Computed values

DFT-r2SCAN predicts that tetragonal In2CoSc3 (P4/mmm) has a mean atomic volume of 20.2 Å^3/atom.